Computed values

Within r2SCAN+rVV10, an MFM capacitor of tetragonal (P4mm) BaTiO3 (001) with its Co-terminated CoAl(001) top and bottom electrodes shorted (16 cation planes thick, ending in TiO2 below and BaO above, CsCl-type CoAl strained to fit the film, abrupt single-domain model, polarized away from the top interface) (remark: not checked against measurements; carriers spilled into the film in r2SCAN+rVV10, so barriers and fields reflect a pinned band edge, not the interface) is found to have an out-of-plane polarization in the film's middle as a share of the bulk's of 81 %. a short-circuited metal-insulator-metal stack (metal: Ni(110), insulator: wurtzite AlN(0001)) (8 cation layers thick, fcc Ni strained to match the film, abrupt interfaces, single domain) was studied in r2SCAN+rVV10 (remark: not checked against measurements), where its out-of-plane polarization in the film's middle as a share of the bulk's equals 99 %. Within r2SCAN+rVV10, a short-circuited TaC(111)/Hf0.5Zr0.5O2(001)/TaC(111) capacitor with a polar Pca2_1 film and C-terminated electrodes (8 cation planes thick, ordered alloy, rock-salt TaC strained to fit the film, single domain, polarization counted from cubic fluorite) (remark: not checked against measurements; an electrode reconstructed; an interface reacted) is found to have an out-of-plane polarization in the film's middle as a share of the bulk's of 110 %. a short-circuited Ti(0001)/ZrO2(111)/Ti(0001) capacitor with a polar Pca2_1 film (6 cation planes thick, hcp Ti strained to fit the film, single domain, polarization counted from cubic fluorite) was studied in r2SCAN+rVV10 (remark: not checked against measurements; the electrode is strained by up to 7.4%; an electrode reconstructed; an interface reacted), where its out-of-plane polarization in the film's middle as a share of the bulk's equals 108 %. Within r2SCAN+rVV10, a short-circuited HfN(111)/ZrO2(001)/HfN(111) capacitor with a polar Pca2_1 film and Hf-terminated electrodes (NaCl-type HfN strained onto a film of 8 cation planes, sharp-interface monodomain model, polarization relative to the cubic CaF₂-type structure) (remark: not checked against measurements; a band edge is near the Fermi level in r2SCAN+rVV10, so carriers may spill into the film) is found to have an out-of-plane polarization in the film's middle as a share of the bulk's of 80 %. a short-circuited MoN(0001)/Hf0.5Zr0.5O2(001)/MoN(0001) capacitor with a polar Pca2_1 film and N-terminated electrodes (8 cation layers, ordered cation arrangement, NiAs-type MoN pseudomorphic to the film, single ferroelectric domain, abrupt junctions, P relative to centrosymmetric cubic fluorite) was studied in r2SCAN+rVV10 (remark: not checked against measurements; the electrode is strained by up to 8.1%; an electrode reconstructed), where its out-of-plane polarization in the film's middle as a share of the bulk's equals 108 %. Within r2SCAN+rVV10, a polar Pca2_1 Hf0.5Zr0.5O2(001) slab between two IrAl(110) electrodes held at the same potential (8 cation layers, ordered cation arrangement, CsCl-type IrAl pseudomorphic to the film, single ferroelectric domain, abrupt junctions, P relative to centrosymmetric cubic fluorite) (remark: not checked against measurements) is found to have an out-of-plane polarization in the film's middle as a share of the bulk's of 104 %. Within r2SCAN+rVV10, a wurtzite-phase Al0.75Y0.25N (0001) layer between two grounded Si-terminated NiSi2 (111) contacts (8 cation planes thick, ordered alloy with zigzag chains of the rarer cation, fluorite-type NiSi2 strained to fit the film, abrupt single-domain model) (remark: not checked against measurements) is found to have an out-of-plane polarization in the film's middle as a share of the bulk's of 98 %. Within r2SCAN+rVV10, a short-circuited TaN(111)/HfO2(001)/TaN(111) capacitor with a polar Pca2_1 film and Ta-terminated electrodes (NaCl-type TaN strained onto a film of 8 cation planes, sharp-interface monodomain model, polarization relative to the cubic CaF₂-type structure) (remark: not checked against measurements; an electrode reconstructed) is found to have an out-of-plane polarization in the film's middle as a share of the bulk's of 111 %. the short-circuited Pt/PbTiO3/Pt heterostructure (tetragonal P4mm film, all layers (001)-oriented) (17 cation planes thick, ending in PbO, fcc Pt strained to fit the film, single domain, with Ba in place of all the outermost cations at its top interface, polarized away from the top interface) was studied in r2SCAN+rVV10 (remark: not checked against measurements; an interface reacted), where its out-of-plane polarization in the film's middle as a share of the bulk's equals 93 %. a shorted capacitor of wurtzite GaN (0001) between C-ended TiC(111) electrodes (8 cation planes thick, rock-salt TiC strained to fit the film, single domain) was studied in r2SCAN+rVV10 (remark: not checked against measurements; an interface reacted; a band edge is near the Fermi level in r2SCAN+rVV10, so carriers may spill into the film), where its out-of-plane polarization in the film's middle as a share of the bulk's equals 103 %. Within r2SCAN+rVV10, a shorted capacitor of wurtzite AlN (0001) between Zr-ended ZrB2(0001) electrodes (8 cation planes thick, AlB2-type ZrB2 strained to fit the film, abrupt single-domain model) (remark: not checked against measurements) is found to have an out-of-plane polarization in the film's middle as a share of the bulk's of 104 %. a short-circuited TiN(111)/Hf0.5Zr0.5O2(001)/TiN(111) capacitor with a polar Pca2_1 film and Ti-terminated electrodes (cation-ordered alloy, 8 cation planes thick, rocksalt TiN coherently strained to the film, sharp interfaces, no domain walls, P with respect to cubic fluorite, fluorine excess of 1/2 per outermost cation at the upper interface, P toward that interface) was studied in r2SCAN+rVV10 (remark: not checked against measurements), where its out-of-plane polarization in the film's middle as a share of the bulk's equals 97 %. Within r2SCAN+rVV10, a short-circuited Mo(110)/Hf0.5Zr0.5O2(001)/Mo(110) capacitor with a polar Pca2_1 film (6 cation monolayers, no alloy disorder, single-domain state, abrupt contacts to bcc Mo strained onto the film, P defined relative to centrosymmetric cubic fluorite) (remark: not checked against measurements; the film is so thin that its interfaces distort its middle) is found to have an out-of-plane polarization in the film's middle as a share of the bulk's of 96 %. Within r2SCAN+rVV10, a slab of Pca2_1 ZrO2(111) in contact on both sides with the Si face of short-circuited NiSi2(111) electrodes (6-cation-plane slab, NiSi2 in the fluorite structure epitaxially strained to the slab, atomically abrupt contacts, no domain walls, zero of polarization at cubic fluorite) (remark: not checked against measurements; the electrode is strained by up to 5.6%) is found to have an out-of-plane polarization in the film's middle as a share of the bulk's of 117 %. Within r2SCAN+rVV10, a wurtzite-phase AlN (0001) layer between two grounded Ti-terminated TiN (111) contacts (16 cation layers thick, rock-salt TiN strained to match the film, abrupt interfaces, single domain) (remark: not checked against measurements) is found to have an out-of-plane polarization in the film's middle as a share of the bulk's of 100 %. a short-circuited VN(111)/HfO2(001)/VN(111) capacitor with a polar Pca2_1 film and N-terminated electrodes (NaCl-type VN strained onto a film of 8 cation planes, sharp-interface monodomain model, polarization relative to the cubic CaF₂-type structure) was studied in r2SCAN+rVV10 (remark: not checked against measurements; an electrode reconstructed), where its out-of-plane polarization in the film's middle as a share of the bulk's equals 132 %. a short-circuited TaC(111)/ZrO2(001)/TaC(111) capacitor with a polar Pca2_1 film and Ta-terminated electrodes (NaCl-type TaC strained onto a film of 8 cation planes, sharp-interface monodomain model, polarization relative to the cubic CaF₂-type structure) was studied in r2SCAN+rVV10 (remark: not checked against measurements), where its out-of-plane polarization in the film's middle as a share of the bulk's equals 113 %. a short-circuited metal-insulator-metal stack (metal: Al(110), insulator: wurtzite AlN(0001)) (8 cation layers thick, fcc Al strained to match the film, abrupt interfaces, single domain) was studied in r2SCAN+rVV10 (remark: not checked against measurements), where its out-of-plane polarization in the film's middle as a share of the bulk's equals 100 %. a wurtzite-phase Al0.67Sc0.33N (0001) layer between two grounded Zr-terminated ZrN (111) contacts (ferroelectric: 8 cation layers, single domain, ordering: zigzag minority-cation chains, electrodes: rock-salt ZrN strained to the ferroelectric, interfaces: abrupt) was studied in r2SCAN+rVV10 (remark: not checked against measurements), where its out-of-plane polarization in the film's middle as a share of the bulk's equals 98 %. Within r2SCAN+rVV10, a short-circuited TaC(111)/HfO2(001)/TaC(111) capacitor with a polar Pca2_1 film and Ta-terminated electrodes (NaCl-type TaC strained onto a film of 8 cation planes, sharp-interface monodomain model, polarization relative to the cubic CaF₂-type structure) (remark: not checked against measurements) is found to have an out-of-plane polarization in the film's middle as a share of the bulk's of 110 %. a short-circuited W(110)/HfO2(001)/W(110) capacitor with a polar Pca2_1 film (6 cation layers thick, bcc W strained to match the film, single domain with abrupt interfaces, polarization relative to cubic fluorite) was studied in r2SCAN+rVV10 (remark: not checked against measurements; the film is so thin that its interfaces distort its middle), where its out-of-plane polarization in the film's middle as a share of the bulk's equals 107 %. Within r2SCAN+rVV10, a wurtzite-phase Al0.67Sc0.33N (0001) layer between two grounded Ti-terminated TiC (111) contacts (ferroelectric: 8 cation layers, single domain, ordering: zigzag minority-cation chains, electrodes: rock-salt TiC strained to the ferroelectric, interfaces: abrupt) (remark: not checked against measurements; the electrode is strained by up to 7.1%; a band edge is near the Fermi level in r2SCAN+rVV10, so carriers may spill into the film) is found to have an out-of-plane polarization in the film's middle as a share of the bulk's of 98 %. a wurtzite-phase Al0.67Sc0.33N (0001) layer between two grounded N-terminated TiN (111) contacts (ferroelectric: 8 cation layers, single domain, ordering: zigzag minority-cation chains, electrodes: rock-salt TiN strained to the ferroelectric, interfaces: abrupt) was studied in r2SCAN+rVV10 (remark: not checked against measurements; the electrode is strained by up to 5.6%), where its out-of-plane polarization in the film's middle as a share of the bulk's equals 100 %. a short-circuited Mo(110)/ZrO2(001)/Mo(110) capacitor with a polar Pca2_1 film (8 cation layers thick, bcc Mo strained to match the film, single domain with abrupt interfaces, polarization relative to cubic fluorite) was studied in r2SCAN+rVV10 (remark: not checked against measurements), where its out-of-plane polarization in the film's middle as a share of the bulk's equals 98 %. Within r2SCAN+rVV10, a (001)-oriented SrRuO3/P4mm-BaTiO3/SrRuO3 heterostructure with SrO-terminated electrodes under short-circuit boundary conditions (TiO2-terminated film of 17 cation planes under -0.6% biaxial strain, cubic perovskite SrRuO3 electrodes coherently strained to the film, sharp interfaces, monodomain) (remark: not checked against measurements) is found to have an out-of-plane polarization in the film's middle as a share of the bulk's of 69 %. Within r2SCAN+rVV10, a shorted capacitor of polar (Pca21) Hf0.5Zr0.5O2 (001) between W(110) electrodes (8 cation planes thick, ordered alloy, at -1% biaxial strain, bcc W strained to fit the film, abrupt single-domain model, polarization counted from cubic fluorite) (remark: not checked against measurements) is found to have an out-of-plane polarization in the film's middle as a share of the bulk's of 105 %. Within r2SCAN+rVV10, a shorted Hf0.5Zr0.5O2-based FeCAP (Pca21 phase, (001) orientation) with Rh(001) electrodes (thickness = 8 cation planes, ordered alloy configuration, misfit strain applied to the fcc Rh electrodes, abrupt interfaces and a single domain assumed, polarization w.r.t. nonpolar cubic fluorite) (remark: not checked against measurements; the electrode is strained by up to 6.2%; an electrode reconstructed) is found to have an out-of-plane polarization in the film's middle as a share of the bulk's of 112 %. a short-circuited WN(0001)/HfO2(111)/WN(0001) capacitor with a polar Pca2_1 film and N-terminated electrodes (single-domain film of 6 cation layers, sharp interfaces, WN (NiAs structure) strained to the film lattice, P relative to cubic fluorite) was studied in r2SCAN+rVV10 (remark: not checked against measurements; the electrode is strained by up to 5.0%; an electrode reconstructed), where its out-of-plane polarization in the film's middle as a share of the bulk's equals 122 %. Within r2SCAN+rVV10, the short-circuited Ag/BaTiO3/Ag heterostructure (tetragonal P4mm film, all layers (001)-oriented) (17 cation planes thick, ending in BaO, fcc Ag strained to fit the film, abrupt single-domain model) (remark: not checked against measurements) is found to have an out-of-plane polarization in the film's middle as a share of the bulk's of 67 %. Within r2SCAN+rVV10, a shorted capacitor of tetragonal (P4mm) BaTiO3 (001) between Pt(001) electrodes (17 cation planes thick, ending in TiO2, at -1% biaxial strain, fcc Pt strained to fit the film, abrupt single-domain model) (remark: not checked against measurements; carriers spilled into the film in r2SCAN+rVV10, so barriers and fields reflect a pinned band edge, not the interface) is found to have an out-of-plane polarization in the film's middle as a share of the bulk's of 83 %. Within r2SCAN+rVV10, a wurtzite-phase AlN(0001) film with top and bottom RhAl(110) electrodes shorted together (8 cation layers thick, CsCl-type RhAl strained to match the film, abrupt interfaces, single domain) (remark: not checked against measurements; the electrode is strained by up to 6.4%) is found to have an out-of-plane polarization in the film's middle as a share of the bulk's of 100 %.